According to ωB97M-V/SMD//B3LYP-D4, the first intermediate in the aqueous oxidation of the Ge-Si bond of Ge(OSiH3)(SiH3)2-SiH3 (a cluster model of SiGe under its native oxide) by H2O2 (3 further explicit waters, etchant at 1 mol/L, multistep oxidation; at this point: with the bond whole) has a Wiberg bond index (WBI) for the Ge-Si bond to the departing group of 0.44, an IAO charge on the central Ge atom of 0.07 e and an IAO charge on the leaving Si of 0.83 e. According to ωB97M-V/SMD//B3LYP-D4, the first intermediate in the aqueous oxidation of the Ge-Si bond of Ge(SiH3)(OH)2-SiH3 (a cluster model of SiGe) by H2O2 with F⁻ (3 further explicit waters, etchant at 1 mol/L, its parts already together, multistep oxidation; at this point: with the bond whole) has a Wiberg bond index (WBI) for the Ge-Si bond to the departing group of 0.52, an IAO charge on the central Ge atom of 0.57 e and an IAO charge on the leaving Si of 0.88 e. At the ωB97M-V/SMD//B3LYP-D4 level, the first intermediate in the aqueous cleavage of the Ge-Si bond of GeH(SiH3)F-SiH3 (a cluster model of SiGe) by water (3 further explicit waters, in pure water, associative path; at this point: adduct) shows a Wiberg bond index (WBI) for the Ge-Si bond to the departing group of 0.97, an IAO charge on the central Ge atom of 0.50 e, an IAO charge on the leaving Si of 0.43 e and a WBI(Ge–O, new bond) of 0.17. At the ωB97M-V/SMD//B3LYP-D4 level, the first transition state in the aqueous oxidation of the Ge-Si bond of Ge(OH)2F-SiH3 (a cluster model of SiGe) by peracetic acid (3 further explicit waters, etchant at 1 mol/L, multistep oxidation; at this point: Ge-O forms and H transfer) shows a Wiberg bond index (WBI) for the Ge-Si bond to the departing group of 0.91, an IAO charge on the central Ge atom of 1.35 e, an IAO charge on the leaving Si of 0.43 e and a WBI of the forming Ge–O bond of 0.18. According to ωB97M-V/SMD//B3LYP-D4, the intermediate in the aqueous cleavage of the Ge-Si bond of GeH-Si at a corner of a ten-atom cage cut from silicon and capped with H, as on a (111) face, with Si elsewhere (a cluster model of SiGe) by OH⁻ (3 further explicit waters, etchant at 1 mol/L, direct path with no adduct; at this point: with the bond broken and a new group on the center) has a Wiberg bond index (WBI) for the Ge-Si bond to the departing group of 0.04, an IAO charge on the central Ge atom of 0.47 e, an IAO charge on the leaving Si of -0.32 e and a WBI(Ge–O, new bond) of 0.70. According to ωB97M-V/SMD//B3LYP-D4, the second transition state in the aqueous oxidation of the Ge-Si bond of GeH3-SiH3 (a cluster model of SiGe) by H2O2 (3 further explicit waters, etchant at 1 mol/L, multistep oxidation; at this point: Ge-O forms, Ge-Si breaks, O-O breaks and H transfer) has a Wiberg bond index (WBI) for the Ge-Si bond to the departing group of 0.73, an IAO charge on the central Ge atom of 0.15 e, an IAO charge on the leaving Si of 0.68 e and a WBI of the forming Ge–O bond of 0.16. According to ωB97M-V/SMD//B3LYP-D4, the intermediate for Ge-Si bond breaking in aqueous H₃PO₄ etching of SiGe (cluster model Ge(SiH₃)(OH)₂-SiH₃) (3 further explicit waters, etchant at 1 mol/L, direct path with no adduct; at this point: with the bond broken and a new group on the center) has a Wiberg bond index (WBI) for the Ge-Si bond to the departing group of 0.06, an IAO charge on the central Ge atom of 1.29 e and an IAO charge on the leaving Si of -0.25 e. According to ωB97M-V/SMD//B3LYP-D4, the first intermediate in the aqueous cleavage of the Ge-Si bond of GeH(OH)2-SiH3 (a cluster model of SiGe) by F⁻ (3 further explicit waters, etchant at 1 mol/L, associative path; at this point: adduct) has a Wiberg bond index (WBI) for the Ge-Si bond to the departing group of 0.94, an IAO charge on the central Ge atom of 1.03 e, an IAO charge on the leaving Si of 0.40 e and a WBI(Ge–F, new bond) of 0.29. According to ωB97M-V/SMD//B3LYP-D4, the second intermediate in the aqueous cleavage of the Ge-Si bond of GeF3-SiH3 (a cluster model of SiGe) by F⁻ (3 further explicit waters, etchant at 1 mol/L, associative path; at this point: adduct) has a Wiberg bond index (WBI) for the Ge-Si bond to the departing group of 0.89, an IAO charge on the central Ge atom of 1.46 e, an IAO charge on the leaving Si of 0.37 e and a WBI(Ge–O, new bond) of 0.29. At the ωB97M-V/SMD//B3LYP-D4 level, the first transition state in the aqueous oxidation of the Ge-Si bond of GeH(SiH3)(OH)-SiH3 (a cluster model of SiGe) by H2O2 (3 further explicit waters, etchant at 1 mol/L, multistep oxidation; at this point: Si-O forms and 2 H transfers) shows a Wiberg bond index (WBI) for the Ge-Si bond to the departing group of 0.93, an IAO charge on the central Ge atom of 0.42 e and an IAO charge on the leaving Si of 0.51 e. At the ωB97M-V/SMD//B3LYP-D4 level, the intermediate in the aqueous oxidation of the Ge-Si bond of GeH2(OH)-SiH3 (a cluster model of SiGe) by H2O2 (3 further explicit waters, etchant at 1 mol/L, multistep oxidation; at this point: with the bond whole) shows a Wiberg bond index (WBI) for the Ge-Si bond to the departing group of 0.46, an IAO charge on the central Ge atom of 0.27 e and an IAO charge on the leaving Si of 0.82 e. At the ωB97M-V/SMD//B3LYP-D4 level, the Ge(GeH₃)(SiH₃)(OH)-SiH₃ cluster model of SiGe at the first transition state of germanium–silicon bond scission by OH⁻ in water (3 further explicit waters, etchant at 1 mol/L, associative path; at this point: Ge-O forms and H transfer) shows a Wiberg bond index (WBI) for the Ge-Si bond to the departing group of 0.96, an IAO charge on the central Ge atom of 0.37 e, an IAO charge on the leaving Si of 0.43 e and a WBI of the forming Ge–O bond of 0.10. At the ωB97M-V/SMD//B3LYP-D4 level, the first transition state in the aqueous oxidation of the Ge-Si bond of GeH2(SiH3)-SiH3 (a cluster model of SiGe) by H2O2 with NH3 (3 further explicit waters, etchant at 1 mol/L, its parts already together, multistep oxidation; at this point: Si-O forms) shows a Wiberg bond index (WBI) for the Ge-Si bond to the departing group of 0.97, an IAO charge on the central Ge atom of 0.03 e and an IAO charge on the leaving Si of 0.49 e. According to ωB97M-V/SMD//B3LYP-D4, the first transition state in the aqueous oxidation of the Ge-Si bond of Ge(SiH3)F2-SiH3 (a cluster model of SiGe) by H2O2 (3 further explicit waters, etchant at 1 mol/L, multistep oxidation; at this point: Si-O forms, Ge-Si breaks and H transfer) has a Wiberg bond index (WBI) for the Ge-Si bond to the departing group of 0.44, an IAO charge on the central Ge atom of 0.69 e and an IAO charge on the leaving Si of 0.83 e. According to ωB97M-V/SMD//B3LYP-D4, the first intermediate in the aqueous oxidation of the Ge-Si bond of Ge(OSiH3)3-SiH3 (a cluster model of SiGe under its native oxide) by HO2⁻ (3 further explicit waters, etchant at 1 mol/L, multistep oxidation; at this point: adduct) has a Wiberg bond index (WBI) for the Ge-Si bond to the departing group of 0.90, an IAO charge on the central Ge atom of 1.27 e and an IAO charge on the leaving Si of 0.42 e. At the ωB97M-V/SMD//B3LYP-D4 level, the first transition state in the aqueous oxidation of the Ge-Si bond of GeH(SiH3)2-SiH3 (a cluster model of SiGe) by HO2⁻ (3 further explicit waters, etchant at 1 mol/L, multistep oxidation; at this point: Si-O forms) shows a Wiberg bond index (WBI) for the Ge-Si bond to the departing group of 0.98, an IAO charge on the central Ge atom of -0.12 e and an IAO charge on the leaving Si of 0.49 e.